First-principles data

formula; symmetry; case; functional; remark; result
Rh(111) (clean); -; band of the antisymmetric In-C stretch of CH3 bonded to In (one mode per cell) at the reacting site after the step InMe3 → InMe2* + Me*, simulation cell of 1.0 nm²; r²SCAN+rVV10; "such values missed their lab check in r2SCAN+rVV10; the product may have lower forms"; "harmonic vibrational wavenumber ν̃ 473 cm⁻¹; harmonic band position after H → D exchange 435 cm⁻¹"
alpha-cristobalite SiO2 (101) surface carrying 4.9 × 10¹⁴ single silanols/cm²; -; "band of the Si-O stretch of OH bonded to Si (mixed with the rock of CH3 bonded to C; motion of the slab's own bonds; the higher in wavenumber of 2 such; 2 modes per cell) at the reacting site after the step O-SiMe3* + ZnEt2 → O-ZnEt* + SiMe3Et (earlier: SiMe3(NMe2) binds at O-H and loses NMe2 as HNMe2), simulation cell of 1.6 nm²"; rev-vdW-DF2; "such values missed their lab check in r2SCAN+rVV10; the product may have lower forms"; intensity-weighted band centre (harmonic) 913 cm⁻¹
Si(100)-(2×1) with coadsorbed NH2 and H (one pair per dimer, all NH2 along one edge of the dimer row); -; band of the wag of NH2 bonded to Si (4 modes per cell), simulation cell of 1.2 nm²; rev-vdW-DF2; -; intensity-weighted band centre (harmonic) 523 cm⁻¹
a-InGaZnO4 surface at a coverage of 6.9 OH/nm²; -; band of the O-H stretch of OH bonded to Ga and In (one mode per cell) at the reacting site after the step O-H* + O-SiH2(NEt2)* → (O)2SiH2* + HNEt2 (earlier: SiH2(NEt2)2 binds at O-H and loses NEt2 as HNEt2), simulation cell of 1.2 nm²; PBEsol; "such values missed their lab check in r2SCAN+rVV10; one small patch, and a learned potential made the glass; the product may have lower forms"; harmonic vibrational wavenumber ν̃ 3666 cm⁻¹
hydroxylated m-HfO2(-111) with 2.3 terminal and 2.3 bridging OH groups per nm²; -; "band of the Hf-O stretch of O bonded to Hf and Mo (mixed with the skeletal bend at Mo bonded to five O; the lower in wavenumber of 2 such; 3 modes per cell) at the reacting site after the step O-MoO2Cl* + H2O → O-MoO2(OH)* + HCl (earlier: MoO2Cl2 binds at O-H and loses Cl as HCl), simulation cell of 1.3 nm²"; rev-vdW-DF2; "such values missed their lab check in r2SCAN+rVV10; the product may have lower forms; less sure, as it couples to atoms that were held"; intensity-weighted band centre (harmonic) 359 cm⁻¹
wurtzite GaN; #186; Sc–B complex (Sc_Ga–B_Ga), charge +1, Cs symmetry, local vibrational mode: the 5th highest of 8, mostly of atoms other than the defect's B, in a phonon gap; r2SCAN; its lab check passed, but had no case like this; ω_harm 493 cm⁻¹
zinc-blende InP; F-43m; N on P's site next to P on In's site, charge 0, C3v symmetry, local vibrational mode: the 3rd highest of 7 found about its light atoms; r2SCAN; further local modes may be missing; "ω_harm 365 cm⁻¹; ω_harm (64-site cell, 1 k-point) 365 cm⁻¹"
Ir(111) (clean); -; "band of the rock of CH3 bonded to Si (the highest in wavenumber of 3 such; one mode per cell) at the reacting site after the step SiMe3* → SiMe2* + Me* (earlier: SiMe3(NMe2) dissociates at its bond to NMe2), simulation cell of 1.0 nm²"; r²SCAN+rVV10; "such values missed their lab check in r2SCAN+rVV10; the product may have lower forms"; "harmonic vibrational wavenumber ν̃ 850 cm⁻¹; harmonic band position after H → D exchange 697 cm⁻¹"